The (010) facet of AgMnO2 (space group C2/m) (8.6 Å slab) was studied in vdW-DF-C09 (remark: not the ground state; doubtful: it includes the strain energy of another functional's geometry), where its specific surface energy equals 1.36 J m-2.